Simulation summary

Q: What does one-shot HSE06 on r2SCAN+rVV10 orbitals and geometries give for a slab model of the orthorhombic Pca21 Hf₀.₅Zr₀.₅O₂ (010) surface (free-standing, 6 cation layers) (polar axis c, Hf and Zr in alternate planes, 2×1 cell, bare, doped with 1 Sr for Hf and 1 O vacancy per 53 Å² cell, dopants in the second cation layer) (remark: the same calculation in r2SCAN+rVV10 missed its lab check; includes a lasting rearrangement of the host with the dopants in the middle; includes a rearrangement of a face with the dopants in the middle)?
A: The energy of segregation from the centre of the film (negative if favourable) is 0.038 eV per Sr.

Q: What does one-shot HSE06 on r2SCAN+rVV10 orbitals and geometries give for a free-standing (0001) film of 6 cation layers cut from hexagonal (P-3m1) La₂O₃ (Miller indices w.r.t. a = 3.9, b = 3.9, c = 6.1 Å, 2 by 2 supercell, clean, 1 V_O and 2 Sr_La per 53 Å², subsurface dopants (cation layer 2)) (remark: the same calculation in r2SCAN+rVV10 missed its lab check)?
A: The energy of segregation from the centre of the film (negative if favourable) is -0.003 eV per Sr.